gaseous LaH2(NH2), name: amidodihydridolanthanum by ωB97M-V//ωB97X-D3(BJ) -> hydrogen 1s content of the orbital vacated by vertical electron removal 71 %, lanthanum 5d content of the orbital vacated by vertical electron removal 22 %, weight of the vertical-ionisation hole orbital outside the span of the occupied free-atom shells 4 %, root-mean-square radius of the orbital emptied on vertical ionisation 2.0 Å
gaseous SiF3(OSiH3), name: trifluoro(siloxy)silane by ωB97M-V//ωB97X-D3(BJ) -> hydrogen 1s content of the orbital vacated by vertical electron removal 43 %, oxygen 2p content of the orbital vacated by vertical electron removal 35 %, silicon 3p content of the orbital vacated by vertical electron removal 16 %, root-mean-square radius of the orbital emptied on vertical ionisation 1.7 Å
gaseous ZrH2F2, name: difluorodihydridozirconium by ωB97M-V//ωB97X-D3(BJ) -> hydrogen 1s content of the orbital vacated by vertical electron removal 64 %, zirconium 4d content of the orbital vacated by vertical electron removal 28 %, weight of the vertical-ionisation hole orbital outside the span of the occupied free-atom shells 4 %, root-mean-square radius of the orbital emptied on vertical ionisation 1.7 Å
gaseous GaH3(NH3), name: amminetrihydridogallium by ωB97M-V//ωB97X-D3(BJ) -> hydrogen 1s content of the orbital vacated by vertical electron removal 67 %, gallium 4p content of the orbital vacated by vertical electron removal 28 %, weight of the vertical-ionisation hole orbital outside the span of the occupied free-atom shells 4 %, root-mean-square radius of the orbital emptied on vertical ionisation 1.7 Å